[PBEsol] MnFeCo2Ni4 in Pmm2, +2% uniaxial strain along [100], other dimensions held: net magnetization = 1.4 μB/atom